TaWS₃Se, point defect Cl_S (site 1 of 3) in a sheet, 1 in every 18 substituted by MACE-MPA-0 (machine-learned potential) → substitution energy 0.1 eV
Heusler NbCo2Al in Fm-3m, Ga substituting for Al, 1 in 8 by r2SCAN → substitution energy 0.4 eV
Pd14ZnAl in P4/mmm, Pt substituting for Pd (site 1 of 5), 1 in 28 by WC (remark: doubtful: it includes the strain energy of another functional's geometry) → substitution energy 0.0 eV
Y2Pt3CuGe4 in C222, Ni substituting for Pt (4-fold site), 1 in 9 by PBEsol → substitution energy 0.5 eV
kotulskite (palladium monotelluride) in P6₃/mmc, point defect Br_Te, 1 in every 16 substituted by HSE06 → substitution energy 0.4 eV
orthorhombic ZnGa₈Al₂ in Cmmm, point defect Sn_Al, 1 in every 6 substituted by BEEF-vdW (remark: doubtful: it includes the strain energy of another functional's geometry) → substitution energy 0.2 eV
monoclinic Ru₃CuAl₆ in C2, point defect Fe_Cu, 1 in every 4 substituted by BEEF-vdW (remark: doubtful: it includes the strain energy of another functional's geometry) → substitution energy -0.7 eV
trigonal RbMgCrF₆ in P312, point defect Ni_Cr, 1 in every 6 substituted by PBEsol → substitution energy 3.9 eV
tetragonal Ag₅InSn in P4/mmm, point defect Sb_Sn, 1 in every 4 substituted by SCAN+rVV10 (remark: doubtful: it includes the strain energy of another functional's geometry) → substitution energy -0.1 eV
monoclinic gadolinium oxide in C2/m, point defect La_Gd (site 2 of 3), 1 in every 12 substituted by PET-OMat-S (machine-learned potential) → substitution energy 0.2 eV
hexagonal NbMoAlC in P6₃mc, point defect Cr_Mo, 1 in every 8 substituted by MACE-MPA-0 (machine-learned potential) → substitution energy 0.0 eV
tetragonal Mg₂NF in I4₁/amd, point defect As_N, 1 in every 10 substituted by PBEsol (remark: doubtful: two programs disagree under PBEsol) → substitution energy 3.1 eV
Ti3Se in P1, Te substituting for Se, 1 in 8 by PBEsol (remark: doubtful: it relaxed to a cell whose proportions differ from the given one's by over 8%) → substitution energy 1.3 eV
monoclinic In₃AlAs₂Sb₂ in Cm, point defect Se_Sb (site 1 of 4), 1 in every 8 substituted by PBEsol+D3(BJ) (remark: doubtful: it includes the strain energy of another functional's geometry) → substitution energy -0.5 eV
AuBiOSe in P21, N substituting for O (site 1 of 2), 1 in 8 by HSE06 (remark: doubtful: it includes the strain energy of another functional's geometry) → substitution energy 3.8 eV
Ga3Al3PAs5 in P1, Si substituting for As (site 2 of 5), 1 in 10 by r2SCAN → substitution energy 2.2 eV
tetragonal PuRu₂Si₂ in I4/mmm, point defect Sc_Pu, 1 in every 5 substituted by LDA (remark: doubtful: it includes the strain energy of another functional's geometry) → substitution energy -0.5 eV
tetragonal Au₃SnSb₂ in I4/mmm, point defect Bi_Sn, 1 in every 5 substituted by PET-OMAD-S (machine-learned potential) → substitution energy 0.3 eV
Ti6PtAu in Pm-3, Zn substituting for Au, 1 in 4 by HSE06 (remark: doubtful: it includes the strain energy of another functional's geometry) → substitution energy 1.1 eV
CdPtRh2O6 in Cmmm, N substituting for O (2-fold site), 1 in 24 by r2SCAN → substitution energy 3.0 eV
monoclinic ZrSn₃S₄Se₄ in C2/m, point defect As_S (next to 3 Sn), 1 in every 8 substituted by PET-MAD-S 1.6 (machine-learned potential) → substitution energy 1.9 eV
trigonal Ti₂Pd₃In in P-3m1, point defect Ni_Pd (next to 1 In, 6 Pd and 7 Ti), 1 in every 18 substituted by PBEsol → substitution energy 0.3 eV
wolframite-type magnesium molybdate, point defect Pd_Mg, 1 in every 4 substituted by OFR2 (remark: doubtful: it includes the strain energy of another functional's geometry) → substitution energy 5.9 eV
cubic V₆CrGa in Pm-3, point defect Si_Ga, 1 in every 4 substituted by PET-OMat-S (machine-learned potential) → substitution energy -1.2 eV
Sc4HfRu in P4/mmm, W substituting for Sc (13-fold site), 1 in 16 by HSE06 → substitution energy 2.3 eV
cubic NaReF₆ in Fm-3m, point defect Mo_Re, 1 in every 4 substituted by r2SCAN (remark: doubtful: the run may have ended in a false, metastable or unconverged electronic or spin state) → substitution energy -2.2 eV
tetragonal Cs₂Ca₂PAs in P4mm, point defect La_Ca, 1 in every 8 substituted by r2SCAN → substitution energy 0.8 eV
rhombohedral IrRh in R-3m, point defect Cu_Ir, 1 in every 16 substituted by vdW-DF (remark: doubtful: it includes the strain energy of another functional's geometry) → substitution energy 0.1 eV
sudovikovite (platinum diselenide), point defect Sb_Pt, 1 in every 9 substituted by PET-OMAD-S (machine-learned potential) (remark: doubtful: it includes the strain energy of another functional's geometry) → substitution energy 0.8 eV
MgYZn in P31m, Al substituting for Mg, 1 in 9 by r2SCAN → substitution energy -0.5 eV
L12 TaCo₃ in Pm-3m, point defect Ca_Ta, 1 in every 8 substituted by r2SCAN → substitution energy 3.8 eV
orthorhombic Sr₂PdCu₄Sb₃ in C222, point defect As_Sb (4-fold site), 1 in every 9 substituted by LDA (remark: doubtful: it includes the strain energy of another functional's geometry) → substitution energy -0.2 eV